At the harmonic transition-state theory on RPBE//rev-vdW-DF2 level, the CH3CH(CH3)OH* → CH3CH(CH2)OH* + H* step on an Ru(0001) slab with 3.1 Me-amd per nm² already adsorbed (1.59 nm² cell, Me-amd: N,N'-dimethylacetamidinate) (remark: the barrier may be too high, as the path starts above the reactants' lowest state; may be too fast, as any rise to the separated fragments isn't counted; the reactant is unbound in this method, so this means little) shows a log10 of the forward rate constant in s⁻¹ (200 °C) of -15.5, a log10 of the forward rate constant in s⁻¹ (300 °C) of -11.0 and a log10 of the forward rate constant in s⁻¹ (400 °C) of -7.8.

According to harmonic transition-state theory on optB88-vdW//rev-vdW-DF2, the reaction Rh(CH2CHCHCH2)(Cp)* → Rh(CH2CHCHCH2)* + (Cp)* on Rh(211) precovered with 7.9 O per nm² (1.78 nm² cell) (remark: the same calculation in rev-vdW-DF2 missed its lab check on clean surfaces' barriers; the layer rearranges into a higher form than its reference, and a lower one may exist; the saddle is mainly another motion than the bond's breaking; may be too fast, as any rise to the separated fragments isn't counted) has a log10 of the forward rate constant in s⁻¹ (200 °C) of 8.7, a log10 of the forward rate constant in s⁻¹ (300 °C) of 9.5, a log10 of the forward rate constant in s⁻¹ (400 °C) of 10.0 and a log10 of the reaction probability per collision from the gas (300 °C, if the layer doesn't block it) of 0.0.

At the harmonic transition-state theory on rev-vdW-DF2 level, the reaction of adsorbed CH3OH with adsorbed Br to give adsorbed CH3O and adsorbed HBr on Mo(321) pre-covered with 6.3 Br atoms per nm² (1.11 nm² cell) (remark: this method missed its lab check on clean surfaces' barriers) shows a log10 of the forward rate constant in s⁻¹ (200 °C, per site at unit coverages) of 5.2, a log10 of the forward rate constant in s⁻¹ (300 °C, per site at unit coverages) of 6.5, a log10 of the forward rate constant in s⁻¹ (400 °C, per site at unit coverages) of 7.4 and a log10 of the backward rate constant in s⁻¹ (300 °C, per site at unit coverages) of 9.7.

According to harmonic transition-state theory on r²SCAN+rVV10//rev-vdW-DF2, the reaction Ir(EtCp)(chd)* → Ir(cyclo[CH2CHCHCHCHCH])(EtCp)* + H* on Ir(211) precovered with 1.6 (EtCp) per nm² (1.82 nm² cell, chd: 1,3-cyclohexadiene) (remark: the same calculation in rev-vdW-DF2 missed its lab check on clean surfaces' barriers; an adsorbate's ring lies on the surface, and has nearly left its metal; may be too fast, as any rise to the separated fragments isn't counted) has a log10 of the forward rate constant in s⁻¹ (200 °C) of 10.4, a log10 of the forward rate constant in s⁻¹ (300 °C) of 10.9 and a log10 of the forward rate constant in s⁻¹ (400 °C) of 11.2.

At the harmonic transition-state theory on rev-vdW-DF2 level, the reaction Ni(tmeda)Cl2* → Ni(tmeda)Cl* + Cl* on Ni/Si-terminated NiSi(111) precovered with 2.6 Si per nm² (1.54 nm² cell, tmeda: tetramethylethylenediamine) (remark: this method missed its lab check on clean surfaces' barriers; an adsorbed state may be short-lived; the surface itself rearranges; may be too fast, as any rise to the separated fragments isn't counted; further bonds break past the saddle) shows a log10 of the forward rate constant in s⁻¹ (200 °C) of 10.2, a log10 of the forward rate constant in s⁻¹ (300 °C) of 10.6 and a log10 of the forward rate constant in s⁻¹ (400 °C) of 10.9.